First-principles data

[r²SCAN+rVV10] TaV2Rh3Ni6 in C2/m: density of states N(E) averaged over approximately EF ± 0.4 eV = 0.832 states/eV per atom, mixing energy relative to VRhNi2 and TaRhNi2 in the P4/mmm structure = 10.00 meV per atom
[OFR2] Ca3Pt7Al2 in C2/m: density of states N(E) averaged over approximately EF ± 0.4 eV = 0.431 states/eV per atom
[r²SCAN] AgCu in R-3m, substitutional nickel impurity at the copper site (site 2 of 3), 20% Ni: density of states N(E) averaged over approximately EF ± 0.4 eV = 0.412 states/eV per atom, near-EF spin polarization = -26.47 %, net μ_spin per cell = 0.466 μB, largest local magnetic moment (spin contribution) = 0.519 μB
[SOGGA] Mn2FeGa in Fm-3m, (110) face, 6.1 Å film: density of states N(E) averaged over approximately EF ± 0.2 eV = 1.062 states/eV per atom, near-EF spin polarization = 9.71 %, largest local magnetic moment (spin contribution) = 3.253 μB
[HSE06] B-tantala, substitutional gallium impurity at the tantalum site, 12.5% Ga: calculated max. energy gap near EF = 2.267 eV, calculated energy separation between the highest filled and lowest empty states = 2.267 eV, net μ_spin per cell = 2 μB, largest local magnetic moment (spin contribution) = 0.822 μB [expt.: undoped Ta2O5 (phase not stated): band gap 4.0 eV (approximate)]
[r²SCAN] Y6MnSn2 in P-62m, (10-10) face, 7.0 Å film: total magnetic moment per atom = 0.0 μB per atom
[PBEsol] SrAuSbTe3 in P21/m: bulk modulus K = 36 GPa
[SevenNet-l3i5 (machine-learned potential)] PdPt7Sn in Imm2: E_form = -0.2 eV/atom
[PBEsol] β-KP2SbSe6, substitutional barium impurity at the potassium site, 1 in 4: substitution energy = -1.4 eV
[HSE03] CoPtZn2 in Fm-3m, (110) face, 8.3 Å film: density of states N(E) averaged over approximately EF ± 0.2 eV = 0.294 states/eV per atom, largest local magnetic moment (spin contribution) = 1.950 μB
[r²SCAN] RhPt5 in Cmmm, (100) face, 9.7 Å film: surface energy = 2.2 J/m2
[vdW-DF-C09] Cd2Si2SbPAs2 in C2: volume = 25 Å^3/atom
[TM] BaCa3Pd in I4mm, neutral calcium vacancy (5-fold site), 25-atom cell, from the pure elements (remark: doubtful: it includes the strain energy of another functional's geometry): formation enthalpy = 1.1 eV
[v2-sregTM] Au4InSn2 in Pbam, substitutional mercury impurity at the indium site, 1 in 4 (remark: doubtful): density of states N(E) averaged over approximately EF ± 0.4 eV = 0.308 states/eV per atom
[r²SCAN] LiNbO2 in P63/mmc, Sb substituting for Nb, 1 in 8: substitution energy = 6.8 eV
[r²SCAN-L] SrLaTeSe in R3m, neutral Se vacancy, 28-atom cell, from the pure elements (remark: doubtful: it includes the strain energy of another functional's geometry): formation enthalpy = 4.9 eV